With rev-vdW-DF2//r²SCAN+rVV10, we obtain for the ligand transfer F* + SiHCl(CH3)2 → Cl* + SiHF(CH3)2, which hands Cl to a top Al atom (originally bonded to 6 F) on α-AlF3(01-12), six-coordinated site (in-plane supercell area: 1.92 nm2) (remark: r2SCAN+rVV10 missed its lab check on barriers; a lower path may exist; the barrier may be largely the molecule's release from another site; the saddle may be that of another motion) an Ea from the adsorbed state of 1.06 eV, a saddle-point energy relative to the separated reactants of 0.14 eV, a reverse barrier from the adsorbed products of 1.49 eV and a max_(i<j) (Ej − Ei) along the reaction path, including desorption of 1.34 eV.

Calculations on oxygen interstitial defect in a-In-Ga-O, In/Ga = 2/1 (at a site where it rests at charge 0 as a peroxide ion, with O bonded to In at 2.26 Å, In at 2.35 Å, and O bonded to Ga at 1.93 Å, In at 2.21 Å, In at 2.40 Å, Fermi level at the conduction band minimum, against ½O2) with DD-PBE0 (remark: a learned potential made the glass; not checked against measurements, and a related check on crystals missed; a single hole may be bound too weakly; one site in one model) yield a defect formation energy, q = -1 of -0.17 eV.

Calculations on V_Al in alpha-alumina (charge -2, spin 1/2, about C1 symmetry, nucleus: O with 4 Al at 1.86 to 2.04 Å, 2.5 Å from the atom with the most spin) with HSE06 yield a ¹⁷O hyperfine coupling (Axx + Ayy + Azz)/3 of -16.2 MHz, an axial component of the ¹⁷O hyperfine tensor, (A∥ − A_iso)/2 of -18.6 MHz, a Voronoi spin population of the atom of 0.104 electrons, a PAW-sphere s spin population of the atom of 0.003 electrons and a p-orbital spin population in the atom's PAW sphere of 0.093 electrons.

Calculations on the Sb_Si–C_i complex in silicon (charge +2, spin 1/2, about Cs symmetry, nucleus: Si with 4 Si at 2.29 to 2.36 Å, 3.39 Å from the atom with the most spin, mean of 2 alike) with PBEsol on HSE06 geometries (remark: another electronic state than HSE06's; the isotropic part lacks core polarization) yield a ²⁹Si isotropic hyperfine coupling constant of -18.1 MHz and a ²⁹Si dipolar hyperfine coupling T (A∥ = a_iso + 2T) of -1.12 MHz.

With HSE06 ΔSCF on r²SCAN geometries, we obtain for the O atom (of those within 4 Å) whose 1s level changes most at an O vacancy (charge +2) in non-crystalline In–Ga–Zn oxide with [In]:[Ga]:[Zn] = 2:1:3 (remark: not checked against measurements; a learned potential made the glass; some sites include a lasting rearrangement of the glass) a 1σ width of the O 1s core-level shift (CLS) distribution for 8 sites of 0.49 eV.

With transition-state theory on r²SCAN+rVV10 (no better than guessing on published processes), we obtain for the initial uptake of dichlorobis(cyclopentadienyl)hafnium with no inhibitor on OH-terminated amorphous WO3 (4.1 groups/nm², a model for natively oxidized W) compared to OH-terminated amorphous SiO2 (4.1 groups/nm²) (precursor pressure of 10 Pa) (remark: this method missed its lab check on sticking probabilities; first steps on ideal surfaces, not a film's selectivity; one patch of a glass that a learned potential made; the limits are for a further step that takes 1 s or no time; the reference surface relaxed to a lower form; the slab has a lower form; this approach missed its lab check on selectivity; uptake on SiO2 may be too low; uptake on oxidised W may be too low) a lower end of the estimated range of log10 of the oxidised W versus SiO2 uptake-rate ratio at 150 °C of -1.4, a lower end of the estimated range of log10 of the oxidised W versus SiO2 uptake-rate ratio at 250 °C of 0.7, a lower end of the estimated range of log10 of the oxidised W versus SiO2 uptake-rate ratio at 350 °C of 0.8, an upper limit of the common logarithm of the ratio of the uptake rate on oxidized tungsten to that on SiO2 at 150 °C of 2.0, an upper limit of the common logarithm of the ratio of the uptake rate on oxidized tungsten to that on SiO2 at 250 °C of 2.7 and an upper limit of the common logarithm of the ratio of the uptake rate on oxidized tungsten to that on SiO2 at 350 °C of 2.6.

With r²SCAN-D4/SMD//B3LYP-D4, we obtain for the aqueous cleavage of the Si-O bond of Si(CH2NH2)(OH)2-OSiH3 (a cluster model of a low-k film or a silane's monolayer) by water (model with 3 extra explicit waters, reacting associatively in pure water) (remark: this method missed its lab check; the change with temperature is unreliable) a base-10 logarithm of the per-bond Eyring rate (s⁻¹) in neat water at 80 °C of 4.9 and a base-10 logarithm of the per-bond Eyring rate (s⁻¹) in neat water at 160 °C of 6.2.

Calculations on a slab model of the orthorhombic Pca21 HfO2 (001) surface (free-standing, 8 cation layers) (polar axis along c, 2 H2O adsorbed on each surface and 1 H⁺ transferred from the positive to the negative surface per 26 Å² cell) with r²SCAN+rVV10 (remark: not checked against measurements) yield a polar displacement at the film centre normalised to bulk, projected on the bulk polarisation direction of 108 %, a modulus of the in-plane polar displacement uIP (cations relative to anions, slab centre) of 0.002 Å and a mid-slab polar offset of cations from anions in the direction of the positive surface of 0.311 Å.

With r2SCAN, we obtain for an O atom (bonded to 1 In, 1 Ga and 1 Zn; 3.88 Å from the defect) at an O vacancy (charge 0; the missing O was bonded to 2 In and 1 Zn; nearest metals Zn at 1.6 Å, In at 1.9 Å, In at 1.9 Å, Ga at 3.3 Å and Zn at 3.6 Å) in a-InGaZnO4 cooled at a rate of 3 × 10¹² K/s (remark: not checked against measurements; a learned potential made the glass; with the core hole its sign may differ) an initial-state O 1s core-level binding energy shift relative to the O average in the defect-free film of 0.35 eV and an O 1s binding energy shift without final-state effects, relative to the same atom in the absence of the defect of -0.07 eV.

With PBEsol, we obtain for C atom occupying an interstitial site at the asymmetric Σ23 (5 -14 3)/(-5 -13 6) interface between bcc Mo grains misoriented by 40.5° (site no. 69 of 82 in order of increasing energy from a machine-learning potential, 0.66 solutes per nm²) (remark: not checked against measurements) a solute segregation energy with respect to the most stable solute site in bulk Mo (negative for attraction) of -0.16 eV.

Calculations on the reaction Hf* + 4 F* + Al(CH3)3(g) → HfF3(CH3)(g) + AlF(CH3)2(g) at the added Hf atom (originally bonded to 6 F) on HfF4(100) with one added HfF4 unit (in-plane supercell area: 1.52 nm2) with ωB97M-V//r²SCAN+rVV10 (remark: r2SCAN+rVV10 missed its lab check on which materials etch) yield an overall reaction energy, normalised to the number of atoms removed of 2.25 eV.

Calculations on the gas-phase ion-pair formation e⁻ + c-C3F6O → C3F5O⁺ (SMILES FC(F)(F)[C]1OC1(F)F) (rearranged) + F⁻ + e⁻ (parent molecule: hexafluoropropylene oxide) with ωB97M-V//ωB97X-D3(BJ) (remark: not checked against measurements) yield a thermochemical reaction threshold ΔE(0 K) of 10.07 eV.

Calculations on the gas-phase dissociative ionization e⁻ + CHF2Cl → CHFCl + F⁺ + 2 e⁻ with B2GP-PLYP-D3(BJ)//ωB97X-D3(BJ) (remark: this method's mean absolute error is over its lab check's limit) yield a thermochemical reaction threshold ΔE(0 K) of 22.31 eV.

Calculations on the gas-phase dissociative ionization e⁻ + Mo(MeCp)(CO)2(NO) → Mo(CO)2(NO) + MeCp⁺ + 2 e⁻ with B2GP-PLYP-D3(BJ)//ωB97X-D3(BJ) (remark: not checked against measurements; the double hybrid and the other functionals disagree; spin-contaminated; a ground state's spin is unsure) yield a thermochemical reaction threshold ΔE(0 K) of 13.92 eV.

Calculations on the fcc Rh(111) / 1 atomic plane of hcp Ru(0001) / fcc Rh(111) junction (listed from the bottom up, strained by up to 0.4%, close-packed rows parallel, the two leads twinned) with PBEsol + Landauer transport (remark: the same calculation in r2SCAN missed its lab check on sharp joins of pure metals; an idealized interface) yield a resistance-area product of 0.245 fΩ m², a 1 − T̄ (T̄ = mean electron transmission probability) of 35.1 % and a Landauer–Büttiker conductance per unit area of 1.431 ×10¹⁵ S/m².

Calculations on the reaction Cl* + H* → HCl(g) (recombinative desorption) at neighbouring atoms of two dimers in one row (Si-Cl and Sn-H) on 2×1-reconstructed Si(001), otherwise H-terminated (2.36 nm² simulation cell) with transition-state theory on HSE06-D3(BJ)//r²SCAN+rVV10 with a ωB97M-V cluster correction (remark: r2SCAN+rVV10 missed its lab check on barriers; the products lie above the transition state; the saddle may be that of another motion) yield a log10 of the rate coefficient for crossing the barrier, in s⁻¹, at 400 °C of -3.4, a log10 of the rate coefficient for crossing the barrier, in s⁻¹, at 600 °C of 0.8, a log10 of the rate coefficient for crossing the barrier, in s⁻¹, at 800 °C of 3.3 and a log10 of the rate coefficient for crossing the barrier, in s⁻¹, at 1000 °C of 5.1.

Calculations on the gas-phase dissociation Co(OMe)⁺ → Co⁺ + OCH3 with ωB97M-V//ωB97X-D3(BJ) (remark: not checked against measurements) yield a dissociation energy at 0 K of 2.67 eV.

With HSE06 on r²SCAN geometries, we obtain for a Zn atom (bonded to 5 O; 2.52 Å from the defect) at interstitial H (charge -1; as a hydroxyl; nearest metals Zn at 2.4 Å, Zn at 2.5 Å, In at 2.6 Å, In at 2.6 Å and In at 3.1 Å) in non-crystalline In–Ga–Zn oxide with [In]:[Ga]:[Zn] = 5:1:6 (remark: such values missed their lab check; a learned potential made the glass; it may ionize in a larger cell; metals trap two of the electrons, and in HSE06 such forms are almost never as stable as charge +1; includes a lasting rearrangement of the glass) a ⁶⁷Zn quadrupole coupling constant (C_Q) of -14.4 MHz.

With rev-vdW-DF2//r²SCAN+rVV10, we obtain for the etch step H(g) → H (on its neighbour Si), with the surface's Si-Si parted (the first reaction of H• near the Ge-Si dimer bond of (*Ge)2(*SiH)GeH) on Si0.5Ge0.5(100)-(2×1), with one H on each dimer atom (1.22 nm² cell) (remark: not checked against measurements; one random arrangement of the alloy) a ΔE from the separated reactants to the product of -1.13 eV.

With PBE0-D3(BJ)//ωB97X-D3(BJ), we obtain for the gas-phase dissociative ionization e⁻ + HfCp → Hf + Cp⁺ + 2 e⁻ (remark: not checked against measurements; an atom's spin-orbit lowering may be too small) a thermochemical reaction threshold ΔE(0 K) of 12.51 eV.

With PBEsol, we obtain for Ni substituting for W at the Σ7 (321)[-111] symmetric tilt grain boundary in bcc W (one Ni atom per 0.38 nm² of GB area, tension normal to the GB at 0 K, lateral lattice parameters fixed, 60-site bicrystal, minimum width 5.5 Å, GB spacing 13 Å) (remark: not checked against measurements; usually a few % past an instability) a theoretical tensile strength (peak normal stress) of 33.0 GPa.

With rev-vdW-DF2//PBE0-D3(BJ), we obtain for the gas-phase reaction Al(CH3CH(CH2)CH3)2(hfac) → AlH(CH3CH(CH2)CH3)(hfac) + CH3C(CH2)CH3 (hfac: hexafluoroacetylacetonate) (remark: the same calculation in ωB97M-V missed its lab check on main-group barriers) an activation enthalpy ΔH‡ at 298 K, one step of 160.0 kJ mol⁻¹.

Calculations on the gas-phase dissociative ionization e⁻ + SnCl3(NEt2) → SnCl2(NEt2) + Cl⁺ + 2 e⁻ with ωB97M-V//ωB97X-D3(BJ) (remark: not checked against measurements) yield a thermochemical reaction threshold ΔE(0 K) of 16.32 eV.

With r2SCAN, we obtain for H at the coincidence interface of Cu(111) with β-Si3N4(0001) (one solute atom per 0.50 nm², matched at 9:1 surface cells, rotated by 0°, Si3N4 strained by -0.3% and -0.3%) (remark: not checked against measurements; an idealized interface, with no sites tried inside the Si3N4) a minimum segregation energy over all sites, relative to an interstitial site in bulk Cu (negative if bound) of -0.46 eV.